Computed values

Calculations on Ru_{i} in diamond cubic silicon in Fd-3m (charge +1, spin 1/2, about D2d symmetry, nucleus: Si with 4 Si at 2.33 to 2.40 Å and 1 Ru at 2.44 Å, 2.44 Å from the atom with the most spin, mean of 4 alike) with HSE06 (remark: the isotropic part lacks core polarization) yield an isotropic ²⁹Si hyperfine coupling a of -8.82 MHz and an axial ²⁹Si hyperfine coupling b (A∥ = a + 2b) of -8.53 MHz.